Calculated properties

AcCdOSb (P4/nmm, #129) by r²SCAN -> Ac 6d electron count per atom (filled states) 1.3, Ac 6d-band center vs. VBM (occupied states) -3.98 eV, Ac 5f electron count per atom (filled states) 0.4, Ac 5f-band center vs. VBM (occupied states) -3.41 eV, Cd 4d electron count per atom (filled states) 10, Cd 4d-band center vs. VBM (occupied states) -9.35 eV
CuCd2InS4 (I-42m) by r²SCAN -> hydrostatic pressure coefficient of the energy gap 49.1 meV/GPa, calculated dE_g/d ln V -3.25 eV, calculated a$_V$ (lowest direct gap) -3.25 eV, inverse volume compressibility 66.2 GPa
B$_4$Ca$_2$Co$_2$Ir$_2$Rh (Fmmm, #69) by r²SCAN -> real part of the dielectric function at 633 nm 1.1, imaginary part of the relative permittivity at 633 nm 17
AlLaPd$_2$ (Pnma, #62) by r²SCAN -> plasma frequency ω$_p$ 2.66 eV, rms Fermi velocity ⟨v_F²⟩^(1/2) 3.40 ×10⁵ m/s, ρλ 25.6 ×10⁻¹⁶ Ω m², plasma frequency along the direction where it is lowest 2.53 eV, ħω_p (max) 2.82 eV, ρ × λ (best axis) 22.9 ×10⁻¹⁶ Ω m²